Calculated properties

compound, space group, theory, result
Pt7Sn, "Fm-3m, No. 225", GFN1-xTB (tight binding), mean atomic volume 16.6 A^3/atom
NaGeO6I, "P312, No. 149", GGA-PBEsol, single-crystal elastic constant C33 49.96 GPa; single-crystal elastic constant C44 17.16 GPa; ν_VRH 0.267; longitudinal sound velocity vl (polycrystalline) 4.912 km s⁻¹; S-wave velocity of the polycrystalline material 2.768 km s⁻¹; θD from elastic constants 392.9 K